DFT results

1. trigonal Ge₉Si₂C (space group P3m1), neutral point defect V_Ge (site 2 of 9), 48-atom supercell, referenced to the pure elements: PET-MAD-S 1.6 (machine-learned potential) E_form 3.06 eV
2. orthorhombic yttrium monoaluminate, point defect As_Al, sublattice concentration 1/8: AM05 (remark: doubtful: it includes the strain energy of another functional's geometry) substitution energy E_sub 6.80 eV
3. SnSb2Te4 (space group R-3m), Sc substituting for Sb, 1 in 8: rVV10 substitution energy E_sub -2.53 eV
4. rhombohedral Cs₃MoO₃F₃ (space group R3), point defect W_Mo, sublattice concentration 1/4: TM (remark: doubtful: it includes the strain energy of another functional's geometry) substitution energy E_sub -0.55 eV
5. MgCd3S3Se (space group Cm): r2SCAN+rVV10 calculated energy gap 1.67 eV
6. Mn5Si3-type Zr₅Si₃ (space group P6₃/mcm), point defect Mn_Si, sublattice concentration 1/12: r2SCAN meta-GGA average DOS within approximately ±0.4 eV of the Fermi level 0.572 states/eV per atom, degree of spin polarisation around EF -0.22 %, total spin magnetic moment of the cell 3.773 μ_B, largest on-site spin moment 3.701 μ_B
7. Y8As4PSe3 (space group R-3m), neutral O interstitial, 32-atom cell, from the pure elements: SevenNet-0 (machine-learned potential) E_form -2.90 eV
8. orthorhombic Zr₂Ru₃PdSi₃ (010) surface (space group Amm2), 10.9 Å thick film: r2SCAN+D3(BJ) E_vac − EF 3.73 eV
9. Sn6SSe5 (space group C2/m), (010) surface, 6.3 Å film: DFT (PBEsol) E_vac − EF 4.29 eV
10. monoclinic Ag₂In₂SSe₃ (space group C2): r2SCAN meta-GGA conduction-band effective mass 0.08 m_0
11. WVS4 (space group Pmma), sheet, 1 layer: PET-MAD-S 1.6 (machine-learned potential) (remark: doubtful: it includes the strain energy of another functional's geometry) formation energy per atom -0.98 eV per atom
12. tetragonal Mg₂CdZn₂Se₅ (space group I4̄m2): DFT (PBEsol) mh* (harmonic average over directions) 0.347 m_0, Hill-averaged shear modulus GH 19.13 GPa, VRH Young's modulus 51.40 GPa, c11 86.60 GPa, c12 29.43 GPa